Computed values

Compound; Space group; Theory; Result
monoclinic C6H4HgN4S2; C2/c; r2SCAN+rVV10; "effective electron mass at 7° to the ab-plane normal 3.0 m_e; electron effective mass along b 6.3 m_e; conduction-band effective mass at 7° from the a axis 6.5 m_e"
orthorhombic Sc2Pd5Al; Pbam; r2SCAN; density of states at the Fermi level 0.69 per eV per atom
SrPdGe; P21/c; r2SCAN; "ε″ (interband, 0.5 eV) 25; ε″ (interband, 0.75 eV) 34; ε″ (interband, 1 eV) 29; ε″ (interband, 1.25 eV) 28; ε″ (interband, 1.5 eV) 21; ε″ (interband, 2 eV) 15"
C8H6ClNO3; P43; r2SCAN+rVV10; theoretical band gap 4.03 eV
monoclinic LiInGaCl5; C2/c; r2SCAN+rVV10; "energy above the hull (EAH) 34 meV/atom; atomisation energy per atom 3.21 eV atom⁻¹; theoretical density 2.93 g/cm3"
orthorhombic V6FeIr; Amm2; r2SCAN; "average Bader volume of V 11.2 Å³; average Bader volume of Fe 14.8 Å³; average Bader volume of Ir 21.7 Å³"
tetragonal Mg3Pt4Sn; I4/mmm; r2SCAN; "width of the hyperbolic region 0.00 eV; average interband dielectric loss factor ε″ over the 800–2500 nm band 29"
YbPdP; I41md; r2SCAN; formation energy per atom -1.22 eV atom⁻¹